crystal  space group  case  method  result
AlCuIr  F-43m, no. 216  -  DFT (PBEsol)  volume 14.9 Å3/atom
graphite (C)  P63/mmc  +3% shear strain between [1-100] and [11-20]  r²SCAN+rVV10  E_strain 10.39 meV per atom; shear stress component 13.27 GPa